First-principles data

compound & symmetry & system & method & remark & result \\
\hline
Hf₀.₅Zr₀.₅O₂ (Pca2₁) doped with Ti at 6.25% of the cation sublattice & - & εxx = εyy = -1% referred to the polar phase's (001) plane, this phase's own lowest-energy orientation, one SQS realization, Hf₁₅Zr₁₅Ti₂O₆₄ & r2SCAN & not checked against measurements & shortest edge of the pseudocubic cell 4.980 Å; middle edge of the pseudocubic cell 5.093 Å; longest edge of the pseudocubic cell 5.212 Å \\
wurtzite GaN with 20.8% B on the cation sublattice & - & relaxed lattice parameters and positions (zero stress), one Ga₃₈B₁₀N₄₈ SQS, no configurational averaging & PBEsol & not checked against measurements & longitudinal sound speed along c at open circuit 8.07 km/s \\
gas-phase dissociative ionization e⁻ + Ru(cod)(CO)3 → Ru(CO)3⁺ + cod + 2 e⁻ & - & cod: 1,5-cyclooctadiene & ωB97M-V//ωB97X-D3(BJ) & not checked against measurements; far from the other functionals & thermochemical threshold energy at 0 K 9.66 eV \\
a-InGaZnO (In:Ga:Zn = 4:2:3) & - & O atom (bonded to 3 In and 1 Zn; 3.91 Å from the defect) at an O vacancy (charge 0; the missing O was bonded to 3 In and 1 Zn; nearest metals In at 1.7 Å, In at 2.1 Å, Zn at 2.4 Å, In at 2.7 Å and Zn at 3.1 Å) & r2SCAN & not checked against measurements; a learned potential made the glass; it may ionize in a larger cell; with the core hole its sign may differ & initial-state O 1s binding-energy shift (relative to its element's mean in the defect-free film) 0.20 eV; initial-state O 1s binding-energy shift (relative to the same atom without the defect) 0.13 eV \\
the intermediate in the aqueous cleavage of the Si-N bond of Si(OH)3-NHSiH3 (a cluster model of silicon nitride) by H3PO4 with H3O⁺ & - & 3 further explicit waters, etchant at 1 mol/L, its parts already together, associative path; at this point: adduct & ωB97M-V/SMD//B3LYP-D4 & - & Si-N Wiberg bond order (bond to the leaving group) 0.42; intrinsic atomic orbital charge on the central Si 1.86 e; intrinsic atomic orbital charge on the leaving N -0.94 e \\
gas-phase dissociative ionization e⁻ + nPrCOOH → nPr + HOCO⁺ + 2 e⁻ & - & parent molecule: butyric acid & CCSD(T)//ωB97X-D3(BJ) & - & thermochemical threshold energy at 0 K 12.04 eV \\
gas-phase dissociative electron attachment e⁻ + Si(iPr)F2 → SiF2⁻ + iPr & - & - & CCSD(T)//ωB97X-D3(BJ) & not checked against measurements & thermochemical threshold energy at 0 K 1.22 eV \\
C (carbon) & Fd3̄m & H interstitial, charge 0, spin 1/2, about D3d symmetry, nucleus: C with 4 C at 1.54 to 1.56 Å, 2.53 Å from the atom with the most spin, mean of 12 alike & HSE06 & - & principal ¹³C hyperfine value (smallest in size) 5.01 MHz; principal ¹³C hyperfine value (middle in size) 5.15 MHz; principal ¹³C hyperfine value (largest in size) 7.49 MHz; core-polarization part of the isotropic ¹³C hyperfine coupling -0.38 MHz \\
one sodium atom on an unsupported GaSe monolayer with one selenium vacancy on the upper side & - & adatom arriving from the upper side, at its relaxed position, 63-atom periodic layer & HSE06+rVV10 on r²SCAN+rVV10 geometries & - & highest filled level relative to the vacuum (on the atom's side) -4.44 eV; lowest empty level relative to the vacuum (on the atom's side) -3.63 eV \\
bare Ru(0001) slab & - & (cyclopentadienyl)trimethoxohafnium adsorbed on a full inhibitor layer of acetylacetone (enol) (bound by Hacac → C5H7O2* + ½ H2; 2.5 per nm²), less one molecule per cell,, A = 1.57 nm² per cell & transition-state theory on rev-vdW-DF2//r²SCAN+rVV10 & not checked against measurements; with estimated vibrations & log10 of the rate constant of molecular desorption in s⁻¹ (150 °C) 12.6 \\
bare W(110) slab & - & reaction [S]* + Ta(NtBu)(NMe2)3 → NMe2* + [S]Ta(NtBu)(NMe2)2 (Ta(NtBu)(NMe2)3 = (tert-butylimido)tris(dimethylamido)tantalum) at a full inhibitor layer of butanethiol (bound by BuSH → C4H9* + S* + ½ H2; 2.7 per nm²), less one molecule per cell,, in-plane cell area 1.48 nm², pressure of the gas 10 Pa & transition-state theory on optB88-vdW//r²SCAN+rVV10 & not checked against measurements; with estimated vibrations & log10 of the rate constant of the reaction from the adsorbed state in s⁻¹ (250 °C) 10.2 \\
gaseous NbH & - & name: niobium monohydride & ωB97M-V//ωB97X-D3(BJ) & - & Nb 5s share of the orbital emptied by vertical ionization 68 %; Nb 4d share of the orbital emptied by vertical ionization 27 %; share of the orbital emptied by vertical ionization that lies outside the free atoms' occupied shells 4 %; root-mean-square radius of the orbital emptied by vertical ionization 1.9 Å \\
amorphous In-Ga-Zn oxide (In:Ga:Zn = 3:1:2) & - & 12 O atoms (those within 4 Å of the defect) at an O vacancy holding one H (charge -1; as H on metal; the missing O was bonded to 1 In, 1 Ga and 2 Zn; nearest metals Zn at 1.9 Å, Ga at 1.9 Å, Zn at 2.4 Å, In at 3.2 Å and Ga at 3.4 Å) & r2SCAN & not checked against measurements; a learned potential made the glass; it may ionize in a larger cell; metals trap two of the electrons, and in HSE06 such forms are almost never as stable as charge +1; without the cell's charged background, about 0.2 eV higher per unit of positive charge & mean initial-state O 1s binding-energy shift (relative to the same atoms without the defect) 0.02 eV \\
the aqueous reaction H2O + SiH(SiH3)(OSiH3)2 → SiH(OH)(OSiH3)2 + SiH4 & - & undissociated molecules at 1 mol/L in pure water, no explicit solvent & DLPNO-CCSD(T)/CBS//B3LYP-D4 plus ωB97M-V/SMD solvation & checked against only a few measurements & Gibbs energy of reaction at 25 °C -127.8 kJ/mol \\
sapphire (alumina) & - & Rh-on-Al substitution, net magnetization 2 μB (q = +2), 1 μB (q = +1) & DD-r²SCAN & such values missed their lab check & vertical emission energy if radiative (electron capture at charge +2) 8.00 eV; vertical photoionization energy (electron release from charge +1) 10.06 eV; vertical emission energy if radiative (hole capture at charge +1) 0.09 eV; vertical photoionization energy (hole release from charge +2) 2.15 eV \\
gas-phase ion-pair formation e⁻ + EtSH → CH2CH2SH⁺ (rearranged) + H⁻ + e⁻ & - & parent molecule: ethanethiol & B2GP-PLYP-D3(BJ)//ωB97X-D3(BJ) & not checked against measurements & thermochemical threshold energy at 0 K 10.37 eV \\